DFT-r2SCAN predicts that a Ga atom (bonded to 5 O; 3.42 Å from the defect) at an O vacancy (charge 0; the missing O was bonded to 1 In, 1 Ga and 2 Zn; nearest metals Zn at 1.7 Å, Ga at 1.8 Å, Zn at 2.3 Å, In at 2.4 Å and Zn at 2.9 Å) in amorphous InGaZnO4 (cooled at 3 K/ps) (remark: not checked against measurements; a learned potential made the glass; with the core hole its sign may differ) has an initial-state Ga 1s binding energy relative to the average for gallium in the defect-free film of -0.09 eV and an initial-state gallium 1s core-electron binding energy minus that of the same atom without the defect of -0.16 eV.